{"compound": "CdLi₂I₄", "space_group": "No. 111", "system": "biaxially strained by +2.4% in the (001) plane", "method": "r²SCAN", "cell volume per atom [Å3/atom]": 38}
{"compound": "Cu₂Ni", "space_group": "No. 12", "method": "vdW-DF3-opt2", "cell volume per atom [Å3/atom]": 11}
{"compound": "AlPd₂Mg", "space_group": "No. 123", "method": "TM", "cell volume per atom [Å3/atom]": 15}
{"compound": "Sn₂CdPbSe₄", "space_group": "No. 47", "method": "GGA-PBEsol", "cell volume per atom [Å3/atom]": 26}